First-principles data

Task: estimate the optB88-vdW//rev-vdW-DF2 result for the elementary step SiH<sub>3</sub>Br* → SiH<sub>3</sub>* + Br* on the Si-terminated (210) surface of TiSi (cell with b < c < a) (remark: not checked against measurements).
Answer: reaction energy with each species adsorbed separately -0.23 eV

Q: What does r²SCAN+rVV10 give for N/NiAl(110) with 13.0 N atoms nm⁻² adsorbed on the originally clean surface (cell area 0.92 nm²) (remark: a rebuilt layer, which a real surface needn't reach)?
A: The ⟨q<sub>Bader</sub>⟩, added N, CN_Al = 3 is -2.43 e and the ⟨d(N–Al)⟩ for added N bonded to 3 Al is 1.802 Å.

Q: What does r²SCAN+rVV10 give for Ag adatom on free-standing DV-graphene with 4 rim C atoms exchanged for N (relaxed adsorption geometry) (remark: this method missed its lab check)?
A: The out-of-plane distance from the center plane of the sheet is 1.30 Å.

Q: What does DFT-HSE06 give for molecular N<sub>2</sub> trapped interstitially in an amorphous In/Ga/Zn oxide, In:Ga:Zn = 2:1:3 (relative to N<sub>2</sub> in the gas phase, for E<sub>F</sub> at the conduction band minimum) (remark: a learned potential made the glass; not checked against measurements; without dispersion)?
A: The s.d. of the q = 0 defect formation energy (DFE) among sites next to voids is 0.58 eV.

Q: What does DFT-r2SCAN give for V_O in amorphous Ga-Zn-O (Ga:Zn = 1:5 at. ratio) (150-atom cell, configuration 7, Fermi energy at the conduction band edge, ½O<sub>2</sub> reference) (remark: a learned potential made the glass; not checked against measurements; corrected for the glass's own relaxation)?
A: The defect formation energy at the lowest-energy site, q = +2 is 2.24 eV.

Task: estimate the RPBE result for the (110) twin boundary of TiSi<sub>2</sub> in its C54 structure (cell setting with a < b < c) (remark: not checked against measurements; a lower structure may exist).
Answer: separation energy 2.73 J/m^2

Task: estimate the r²SCAN+rVV10 result for BMe3 adsorbed on bare Rh(111) (molecular adsorption, coverage 1.01 nm⁻²).
Answer: energy cost of deforming the surface to its adsorbed geometry 0.18 eV, molecular deformation energy on adsorption 1.11 eV, interaction energy of the deformed adsorbate and surface -2.33 eV and non-local dispersion part of the adsorption energy -0.59 eV

Task: estimate the ωB97M-V/SMD//B3LYP-D4 result for H<sub>3</sub>PO<sub>4</sub>-mediated In–P bond scission in the InP model cluster InCl<sub>2</sub>(H<sub>2</sub>O)-PH<sub>2</sub> in water (microsolvated by 3 extra waters, 1 mol/L etchant, metal binds the entering ligand first) (remark: this method missed its lab check; includes the metal's uptake of water; the metal may hold too few waters).
Answer: ΔE<sub>el</sub>(separated reactants → reactant complex) -50.8 kJ mol⁻¹, electronic energy of the In–O bond-forming first transition state with respect to the separated reactants -38.4 kJ mol⁻¹, electronic energy of the first intermediate (bond intact, new non-water ligand on the metal) relative to the separated reactants -69.0 kJ mol⁻¹, electronic energy of TS2 (2 H transfers) relative to the separated reactants -2.5 kJ mol⁻¹, IM2 electronic energy vs. isolated reactants (non-water ligand added to metal, target bond unbroken) -83.9 kJ mol⁻¹ and ΔE(TS3, In–P cleavage) relative to isolated reactants -55.8 kJ mol⁻¹

Task: estimate the rev-vdW-DF2 result for the reaction SiI* → I* + Si* on Mo(110) precovered with 16.9 Si per nm² (1.12 nm² cell) (remark: this method missed its lab check on clean surfaces' barriers; the barrier may be too high, as the path starts above the reactants' lowest state; the saddle has no imaginary mode on a rigid slab).
Answer: reverse activation energy relative to the separately adsorbed products 0.28 eV

Task: estimate the r²SCAN-D4//ωB97X-D3(BJ) result for gaseous Ta(NtBu)F (name: (tert-butylimido)fluorotantalum) (remark: not checked against measurements).
Answer: IP_vert 7.12 eV, AIE 6.95 eV, vertical electron affinity EA_v 1.00 eV, EA (adiabatic) 1.19 eV and anion VDE 1.67 eV

Task: estimate the PBEsol + defect scattering theory result for interstitial Al in Al5W (space group P6322) (remark: not checked against measurements; only the initial slope, as a whole at.% may add far less; may not be converged with the cell's size; a host atom left its site as it relaxed; may depend on the cell's size; another form has nearly the same energy).
Answer: Tr(Δρ<sub>0</sub>)/(3c) (c → 0) 14.1 μΩ cm per at.%

Q: What does r²SCAN on PBEsol geometries give for randomly placed Si vacancies in Ni2Si (space group Pnma) (6.2 per 100 lattice sites, or 19% of the Si sites)?
A: The Fermi-level DOS per atom is 0.49 states/(eV atom).